crystal  case  functional  remark  surface stress along the cell's 5.04 Å edge (positive if tensile) [N/m]  surface stress perpendicular to the cell's 5.04 Å edge (positive if tensile) [N/m]  magnitude of the shear surface stress along the cell's 5.04 Å edge [N/m]
a free-standing (112) film of 8 cation layers cut from tetragonal (P42/nmc) HfO2  indexed on a 3.6 × 3.6 × 5.2 Å cell, with 1 × (O added as a peroxide) on each face per 36 Å² cell  r²SCAN+rVV10  not checked against measurements  -2.25  6.68  0.22
isolated slab with 6 metal-atom layers built from bulk ferroelectric Pca21 Hf0.5Zr0.5O2 in the (100) orientation  polar direction c, Hf/Zr/Hf/Zr plane sequence, each surface loses 2 O and gains as many NH per 26 Å² cell  r²SCAN+rVV10  not checked against measurements  -2.23  -2.31  3.70